DFT results

formula & space group & case & method & remark & result \\
\hline
acid dissociation [Ce(NO3)(H2O)8]²⁺ ⇌ [Ce(NO3)(OH)(H2O)6]⁺ + H2O + H⁺ in water & - & ligand, in any protonation state: nitrate & LC-ωPBE-D3(BJ)/SMD//B3LYP-D4 with no outer waters and a literature proton hydration energy & the same calculation in ωB97M-V/SMD missed its lab check; the method's mean absolute error on like measurements is 4.1 log units & dissociation constant (pKa, 25 °C) 5.9 \\
polar orthorhombic HfO2 (space group 29) with cation-site Y at 12.5% and compensating O vacancies on 3.12% of the O sublattice & - & (111) film, 0% biaxial strain, one Hf28Y4O62 SQS & r2SCAN meta-GGA & not checked against measurements & a-axis length 5.252 Å; lattice parameter b 5.078 Å; unit-cell parameter c 5.127 Å \\
non-crystalline SiCN hydrogenated to 21 at.% H (cell formula Si46N32C26H28) & - & reaction Si-C + HF → Si-F + H-C of one molecule with one Si-C bond, lowest located in a site search for this bond type & rev-vdW-DF2 on r²SCAN+rVV10 geometries & the same calculation in r2SCAN+rVV10 missed its lab check on reaction energies; the glass is a bond-switching model; this glass's gap and easiest reactions may be those of defects & reaction energy relative to the gas-phase molecule and the pristine glass (negative = exothermic) -2.10 eV \\
wurtzite AlN with Zn on 8.33% of the cation sites and Zr on 8.33% of the cation sites & - & (0001) film at +2% biaxial strain, one quasi-random Al40Zn4Zr4N48 cell & DFT (PBEsol) & not checked against measurements & static dielectric constant perpendicular to c at fixed strain 9.76; ε33^S (static) 13.39 \\
orthorhombic K3Au5In & #74 & at the r2SCAN equilibrium geometry, lattice constants ordered a < c < b & r²SCAN+SOC + Boltzmann transport with a constant mean free path & not checked against measurements & transverse orbital magnetoresistance Δρ/ρ at Bλ = 100 T nm (averaged over three axes) 3.6 %; transverse orbital magnetoresistance Δρ/ρ at Bλ = 1000 T nm (averaged over three axes) 82 %; longitudinal orbital MR (three-axis average, field × mean free path = 100 T nm) 2.2 %; longitudinal orbital MR (three-axis average, field × mean free path = 1000 T nm) 32 % \\
cubic Si & #227 & Pt interstitial at the (111) coherent twin boundary, 0 charge state, referenced to its preferred site in the bulk & PBEsol on rescaled r²SCAN geometries (VASP) & not checked against measurements & relative energy of the site adjacent to 6 silicon atoms at a distance of 1.4 Å from the middle of the fault -0.195 eV \\
monoclinic HfO2 & #14 & sodium atom occupying a hafnium lattice site (Na(Hf)), total magnetic moment 0 μB for q = -1 and 1 μB for q = -2 & r2SCAN meta-GGA & one charge is never the lowest (negative U); one vibration describes it poorly; such values missed their lab check & effective mode energy in charge state -1, one-dimensional -1/-2 configuration coordinate 56 meV; effective mode energy in charge state -2, one-dimensional -1/-2 configuration coordinate 52 meV \\
wurtzite GaN & P63mc & interstitial W, charge +3, spin 1/2, about Cs symmetry, nucleus: W with 5 N at 1.97 to 2.49 Å and 1 Ga at 2.40 Å, part of the defect and with the most spin & DD-PBE0 on HSE06 geometries & transition-metal guests' couplings missed their lab check; the orbital term is left out, and may be large; the isotropic part lacks core polarization & anisotropic ¹⁸³W hyperfine coupling constant b (A∥ = a + 2b) -29.4 MHz \\